C8H4N2Se2 [#14] by rVV10 → average volume per atom 12.3 Å³/atom
ordered ScIn2Te1.5S2.5 [#6], +2.25% shear, axes [100] and [010] by r2SCAN+D3(BJ) → average distance from each atom to its closest neighbor 2.569 angstrom, minimum first-shell distance around Sc 2.501 angstrom, longest Sc bond length in the first coordination shell 2.997 angstrom
KNCO [R3m] by r²SCAN → average volume per atom 19.8 Å³/atom
Au8 Ni1 [#139] by MACE-MPA-0 (machine-learned potential) → average volume per atom 17.3 Å³/atom